A defect pair of silicon substituting for boron and a vacant boron site (Si_{B}–Va_{B}) in cubic BN (F-43m, no. 216) (charge 0, spin 1, about Cs symmetry, nucleus: B with 4 N at 1.50 to 1.58 Å, 3.09 Å from the atom with the most spin, mean of 2 alike) was studied in r2SCAN on HSE06 geometries, where its nuclear quadrupole coupling constant of ¹¹B equals -0.63 MHz and its spin density integrated over the atom's Voronoi cell equals -0.008 electrons.